Simulation summary

a thermal average over PBEsol's bands (fitted to HSE06's) run on TiSrN2 (P4/nmm, no. 129) finished: electron conductivity effective mass (HSE06) = 0.298 m_e